Au3GeSb [P-1], (010) surface, 12.4 Å film by PBEsol+D3(BJ) => density of states within about 0.2 eV of the Fermi energy 0.379 states/eV per atom
trigonal Ga2Pt2ScSr (10-10) surface [P-3m1], 11.4 Å thin film by HSE06 => density of states within about 0.2 eV of the Fermi energy 0.507 states/eV per atom